[DFT-PBEsol] lutetium aluminum gallium oxide Lu2AlGaO6 (Cm): mean first-shell distance at the Lu site = 2.167 Å